MS-PBEl predicts that AuSb(001) [No. 62] (11.2 Å film) has a density of states within about 0.4 eV of the Fermi energy of 0.466 states/eV per atom.

DFT (r2SCAN) gives Ta5Ga3(101) [No. 140] (11.3 Å film) a mean nearest-neighbour (NN) spacing of 2.650 Å, a slab thickness d between the centres of the outermost atoms of 9.781 Å and a smallest interatomic separation of 2.559 Å.